Formula, Space group, Method, Magnetic moment per atom [μB/atom]
MgPdAu6, Fmmm, r²SCAN, 0.00
ordered ZnSe₀.₂S₀.₈, I4̄m2, r²SCAN, 0.00
Y₁₅AuTi₁₅MoO₅₆, R3̄m, r²SCAN, 0.00
CsYTe₂, P6₃/mmc, r2SCAN+rVV10, 0.00